HfTaN2 in P-6m2 / r2SCAN meta-GGA / density of states within about 0.4 eV of the Fermi level: 0.346 states/eV per atom
cubic HfZrV4 in F-43m, No. 216, periodic 1/1 multilayer / DFT (PBEsol) / volume: 15.8 Å³ per atom